First-principles data

Calculations on Hf-site Os (Os_{Hf}) in m-HfO₂ (charge +3, spin 1/2, about C1 symmetry, nucleus: Hf with 7 O at 2.03 to 2.27 Å, 3.46 Å from the atom with the most spin) with DFT-HSE06 (remark: hardly checked against measurements for such a metal; the isotropic part lacks core polarization) yield an A_iso(¹⁷⁷Hf) of 15.9 MHz and a dipolar ¹⁷⁷Hf hyperfine coupling constant T (A∥ = a_iso + 2T) of 1.88 MHz.